First-principles data

Crystal, Symmetry, Functional, Result
MgCeK2Te4, P2/m, r2SCAN+rVV10, electric field gradient (EFG) Vzz at magnesium nuclei 0.43 ×10²¹ V/m²; EFG asymmetry (Mg) 0.51; Mg quadrupolar coupling constant CQ (absolute value) 2.09 MHz; frequency of the uppermost Mg NQR line 0.598 MHz
Mn2La2Se5, Ima2, r2SCAN+rVV10, calculated smallest valence-to-conduction band separation at the same k-point 1.04 eV
ordered Rb0.5Na0.5CeS2, Imma, r2SCAN+rVV10 shifted to the HSE06 gap, na(589 nm) 2.11; index of refraction along b at a wavelength of 589 nm 2.12; refractive index along the c axis at 589 nm 2.11
Pt2SrB2C, I4/mmm, r2SCAN, optical absorption per unit volume of a small spherical particle in water between 400 and 700 nm 15 μm²/μm³; optical absorption per unit volume of a small spherical particle in water between 700 and 1350 nm 5.2 μm²/μm³
BAsO3, P21/c, r2SCAN+rVV10, electron effective mass m* along a direction tilted 20° from the reciprocal axis a* 1.0 m_0; electron effective mass along b 1.1 m_0; me* at 11° from [10−1] 1.7 m_0
Al9Ni2Ca, P6/mmm, r2SCAN, Ni quadrupolar coupling constant CQ (absolute value) 8.40 MHz; frequency of the uppermost Ni NQR line 4.20 MHz
Li4MnU3Se8, R-3m, r2SCAN, μ_Mn -4.48 μB; μ_U 2.41 μB
C9H11CdClN6O, P-1, r2SCAN+rVV10, E_form -0.16 eV atom⁻¹
Mn2N, C2/m, HSE06, calculated VBM–CBM gap 0.00 eV
CoNa3H6, Pnma, r2SCAN, dNN(Co–H) 1.52 Å; dNN(Na–H) 2.12 Å
BiAuPd5, P4/mmm, r2SCAN, E_form -0.14 eV atom⁻¹
Gd2GeAt2, P-3m1, HSE06, calculated VBM–CBM gap 0.49 eV
C5H9NO, P21/c, r2SCAN+rVV10, electron band mass 2.80 m_0
Pd2InSb, P21/c, r2SCAN, cell volume per atom 19.6 Å3/atom
antiperovskite Co3SnC, Pm-3m, r2SCAN, mean Bader atomic volume of cobalt 10.5 Å3; mean Bader atomic volume of tin 16.2 Å3; mean Bader atomic volume of carbon 8.3 Å3
LaCo2GeN, Cmcm, HSE06, calculated VBM–CBM gap 0.00 eV